## cubic Cl6K2Mo (space group Fm-3m)
r2SCAN+U results
E_f: -1.7 eV per atom
expt.: formation enthalpy = -1475 kJ/mol (single crystal, 298 K)

## orthorhombic C3S2 (space group Cmce)
rev-vdW-DF2 results
E_f: 0.6 eV per atom

## orthorhombic S2Si (space group F222)
r2SCANh results
E_f: -0.7 eV per atom
expt.: S2Si (Ibam): formation enthalpy = -0.8658 eV/atom (298 K)

## trigonal Cu3KS2 (space group P-3m1)
DFT-HSE06 results
E_f: -0.7 eV per atom

## FeO(OH) (space group Pna21)
DFT-PBE results
E_f: -1.1 eV per atom
expt.: Fe2O3(H2O) (phase not stated): formation enthalpy = -267.2 kcal/mol (298 K)

## tetragonal Al4V2Y (space group I4/mmm)
DFT-r2SCAN results
E_f: -0.4 eV per atom

## trigonal C6Mn2N6Ru (space group P-31m)
DFT-r2SCAN results
E_f: 0.0 eV per atom

## hexagonal C2TiV (space group P6_3/mmc), spin-paired calculation
DFT-r2SCAN results
E_f: -0.7 eV per atom